DFT results

[HSE06] monoclinic ordered Cu2ZnSn0.5Ge0.5Se4 [No. 5], at 1.5 GPa: calculated smallest direct gap = 1.075 eV
[rev-vdW-DF2] trigonal SnSeS [No. 164]: calculated smallest direct gap = 0.868 eV
[GW (G0W0 from r²SCAN)] rhombohedral Sr3Sb2O8 [No. 166], -1% biaxial strain in the (0001) plane: calculated smallest direct gap = 5.108 eV
[HSE06] trigonal ordered Mg0.5Cd0.5Se0.5Te0.5 [No. 156]: calculated smallest direct gap = 1.788 eV